Calculated properties

When a C atom (bonded to H and 2 O) of intact adsorbed HCOOH on fluorinated monoclinic HfO2(-111), with 18.3 F per nm² (coverage 0.76 per nm²) is calculated with r2SCAN on r2SCAN+rVV10 geometries (remark: the surface is metastable, as it has a lower form; a bond of the surface opens; less sure, as electrons probably drifted into a level that the hole pulls down), the Bader charge of C (with the core hole, counting its charge) is 0.60 e and the adsorbate's gain of Bader electrons with the core hole (which overstates the charge transfer) is 0.18. When the gas-phase reaction SnMe3(NH2) → SnMe2(NH2) + Me is calculated with ωB97M(2)//PBE0-D3(BJ), the bond dissociation enthalpy at 298 K is 287.6 kJ/mol. We ran transition-state theory on rev-vdW-DF2//r2SCAN+rVV10 (no better than guessing on published processes) on the initial uptake of dicarbonyl(cyclopentadienyl)(ethyl)ruthenium with no inhibitor on a-Si3N4 with 4.3×10¹⁴ cm⁻² NH2 and 4.3×10¹⁴ cm⁻² NH versus a-SiO2 with 4.1×10¹⁴ cm⁻² OH (precursor at 10 Pa) (remark: this method missed its lab check on sticking probabilities; first steps on ideal surfaces, not a film's selectivity; one patch of a glass that a learned potential made; the limits are for a further step that takes 1 s or no time; the slab has a lower form; this approach missed its lab check on selectivity; uptake on SiO2 is rough) and found that its lower limit of log10 of the uptake rate on Si3N4 over that on SiO2 (250 °C) is -7.0, its lower limit of log10 of the uptake rate on Si3N4 over that on SiO2 (350 °C) is -6.4, its upper limit of log10 of the uptake rate on Si3N4 over that on SiO2 (250 °C) is -4.8 and its upper limit of log10 of the uptake rate on Si3N4 over that on SiO2 (350 °C) is -4.2. We ran r2SCAN on a Ga atom (bonded to 4 O; 2.78 Å from the defect) at interstitial H (charge -1; as a hydroxyl; nearest metals Zn at 2.4 Å, Zn at 2.4 Å, Zn at 2.5 Å, Ga at 2.8 Å and In at 3.0 Å) in a-In–Ga–Zn–O with cation ratio In:Ga:Zn = 1:1:2 (remark: not checked against measurements; a learned potential made the glass; it may ionize in a larger cell; metals trap two of the electrons, and in HSE06 such forms are almost never as stable as charge +1; without the cell's charged background, about 0.2 eV higher per unit of positive charge; with the core hole its sign may differ) and found that its initial-state Ga 1s binding-energy shift (relative to its element's mean in the defect-free film) is -0.36 eV and its initial-state Ga 1s binding-energy shift (relative to the same atom without the defect) is 0.09 eV. When an In atom (neighbours O at 2.01, 2.11, 2.12, 2.20 and 2.57 Å; H at 2.21 Å; nearest metal In at 3.36 Å; 2.21 Å from the defect) at an O vacancy holding two H (charge +1; as H2; the missing O was bonded to 3 Ga; nearest metals Ga at 1.8 Å, Ga at 2.2 Å, Ga at 2.3 Å, Ga at 3.3 Å and In at 3.4 Å) in In-Ga-O in the amorphous phase (In:Ga at. ratio 1:1) is calculated with r2SCAN (remark: a learned potential made the glass; it may ionize in a larger cell; this form is never the stable one in HSE06), the net s spin on the atom (in its PAW sphere) is 0.041 electrons, the net p spin on the atom (in its PAW sphere) is 0.029 electrons and the net d spin on the atom (in its PAW sphere) is 0.008 electrons. We ran HSE06 on r2SCAN+rVV10 geometries on vacancy-compensated La-doped Hf0.5Zr0.5O2 (monoclinic, P21/c) with 6.25% La on cation sites and 1.56% vacancies on O sites (clamped to the polar phase's (111) plane at -3% biaxial strain, in its own lowest orientation, one quasi-random Hf15Zr15La2O63 cell) (remark: not checked against measurements) and found that its highest filled level relative to the polar Pca21 film's (aligned at the anions) is -0.05 eV and its lowest empty level relative to the polar Pca21 film's (aligned at the anions) is -0.13 eV. When an O atom (neighbours Ga at 1.94 Å (which has 4 O), Zn at 2.00 Å (4 O), In at 2.17 Å (5 O), In at 2.25 Å (5 O); 1.8 Å from the defect) at an O vacancy (charge +2; the missing O was bonded to 2 In and 1 Ga; nearest metals Ga at 1.7 Å, In at 2.5 Å, In at 2.7 Å, Zn at 3.1 Å and In at 3.4 Å) in amorphous InGaZnO4 of low density (4.75 g/cm³) is calculated with HSE06 ΔSCF on r2SCAN geometries (remark: not checked against measurements; a learned potential made the glass; without the cell's charged background, about 0.2 eV higher per unit of positive charge), the core-level O 1s binding-energy shift (relative to its element's mean in the defect-free film) is 0.72 eV. When the reaction Si-O + HBr → Si-Br + H-O of one molecule with one Si-O bond in organosilicate glass (SiCOH) with CH3/Si = 1 (Si22C22O33H66 model) (at one 1.63 Å bond picked as typical, with the attacked Si bonded to 3 O and 1 C, and the leaving O to 2 Si at an angle of 133° to the bond) is calculated with r2SCAN+rVV10 (remark: not checked against measurements; the glass is a bond-switching model), the energy of the molecule beside the bond before it reacts (relative to the free gas and the empty glass) is 0.03 eV. We ran r2SCAN on an In atom (with a share of the trapped electrons; neighbours O at 2.10, 2.14, 2.25 and 2.41 Å; nearest metal Ga at 2.60 Å; 4.86 Å from the defect) at interstitial H (charge -1; as a hydroxyl; nearest metals Ga at 2.5 Å, In at 2.5 Å, Ga at 2.6 Å, Ga at 3.0 Å and Ga at 3.0 Å) in a-In–Ga–Zn–O with cation ratio In:Ga:Zn = 2:3:1 (remark: a learned potential made the glass; it may ionize in a larger cell; metals trap two of the electrons, and in HSE06 such forms are almost never as stable as charge +1) and found that its gain of s electrons in the atom's sphere (relative to the same atom without the defect) is 0.15. When gaseous Ta(NtBu)(NH2)3 (name: triamido(tert-butylimido)tantalum) is calculated with r2SCAN-D4//ωB97X-D3(BJ) (remark: not checked against measurements; the ion is at best metastable), the adiabatic electron affinity is -0.36 eV and the anion vertical detachment energy is 0.64 eV. When an N dangling bond bonded to three Ga in the Al2O3/GaN(0001) interfacial region (1.3 Å into the GaN from interface 2, the N face, (000-1), of GaN against Al2O3) is calculated with HSE06 (remark: one site in one model; this method failed its lab check on Si and SiC), the vertical level above valence band of GaN (charge 0 to -1) is 2.17 eV, the relaxation energy after the vertical transition (charge 0 to -1) is 0.82 eV, the vertical level above valence band of GaN (charge -1 to 0) is 0.58 eV, the relaxation energy after the vertical transition (charge -1 to 0) is 0.77 eV and the mass-weighted displacement ΔQ between the charge states (0/-1) is 2.0 amu^½ Å. We ran LC-ωPBE-D3(BJ)/SMD//B3LYP-D4 on the reaction of CH3C(O)OOH with SiH2(OH)(AsH2) in water to give CH3COOH and SiH2(OH)(OAsH2) (undissociated molecules at 1 mol/L in pure water, no explicit solvent) (remark: checked against only a few measurements) and found that its Gibbs energy of reaction at 25 °C is -383.8 kJ/mol.